According to r2SCAN meta-GGA, Ru12Re4Si16H (space group R3) (no spin) has a ρ of 9.42 g cm⁻³, an atomization energy per atom of 6.06 eV/atom and a total DOS at the Fermi energy of 0.38 per eV per atom.
At the r2SCAN meta-GGA level, Ga2CoMg (space group Pnma) shows an enthalpy of formation of -0.22 eV/atom.
At the r2SCAN+U level, a neutral vacant oxygen site in AlFeLi2O4 (space group P2/m) (O-rich) shows a formation energy of 4.62 eV.
According to r2SCAN meta-GGA, Al4CoFe3 (104) (space group P4/mmm) has an electron work function of 4.59 eV.
At the r2SCAN meta-GGA level, Ga4Pr3LaO12 (space group Pm) shows a mean atomic volume of 11.8 Å³ per atom.
Experimentally, SiO2 (quartz, P3121) has a band gap of 9.0 eV (approximate). At the HSE06 hybrid DFT level, alpha-cristobalite SiO2 (space group P4_12_12) shows a theoretical electronic band gap of 7.51 eV.
According to r2SCAN meta-GGA, Sn6Cu5Li12Na (space group P3m1) has a magnetization M of 0.00 Bohr magnetons per atom.
According to r2SCANh, Nb6LiO12 (space group C2/c) (remark: the magnetic order is undecided) has a magnetization M of 0.00 Bohr magnetons per atom.